We ran HSE06 on MgSnS2 (space group R-3m) and found that its calculated direct gap Eg^dir is 1.43 eV.

We ran HSE06 on RbLi3(O2)2 (space group #12) and found that its calculated direct gap Eg^dir is 3.89 eV and its calculated Eg^SOC is 3.89 eV.